Calculated properties

We ran r2SCAN on the neutral In vacancy (V$_{\mathrm{In}}$) in In$_{2}$GaAl$_{3}$As$_{6}$ (indium gallium aluminum arsenide) (C2/m) (supercell of 36 atoms) and found that its density of states within about 0.4 eV of the Fermi level is 0.333 states/eV per atom.